| Crystal | Symmetry | Case | Functional | Result | measured |
|---|---|---|---|---|---|
| 36H-SiC | - | +4.5% uniaxial strain along [0001] | r2SCAN | calculated smallest direct gap 3.318 eV | unstrained SiC (3C, F-43m): smallest direct gap = 5.8 eV (X5v-X1c critical point transition, assigned with band calculation, reflectivity) |
| Zr4CrN5 | R-3m | +1.2% uniaxial strain along [0001] | PET-OMat-S (machine-learned potential) | strain-induced change in total energy 1.277 meV per atom; σ_uniaxial (tensile > 0) 3.104 GPa | - |